formula	case	theory	result
the second intermediate in the aqueous oxidation of the In-As bond of In(OH)2(H2O)-AsH2 (a cluster model of InAs) by Cl2	3 further explicit waters, etchant at 1 mol/L, multistep oxidation; at this point: with the bond whole and a new group other than water on the metal after the oxidant has split	ωB97M-V/SMD//B3LYP-D4	Wiberg bond index of the In–As bond to the leaving group 0.32; q_IAO(central In) 1.36 e; leaving As atom charge (IAO) 0.54 e; WBI(In–Cl, new bond) 0.63
reaction intermediate for In–As bond cleavage by OH⁻ in the InAs cluster model In(OH)2(H2O)-AsH2 in aqueous solution	no further explicit waters, etchant at 1 mol/L, hydrolysis; at this point: with the bond broken and no new group other than water on the metal	ωB97M-V/SMD//B3LYP-D4	Wiberg bond index of the In–As bond to the leaving group 0.06; q_IAO(central In) 1.62 e; leaving As atom charge (IAO) -0.63 e